crystal	space group	system	method	volume per atom [Å3/atom]
YHBrI	P63mc	at 2 GPa	MACE-MPA-0+D3(BJ) (machine-learned potential)	22.6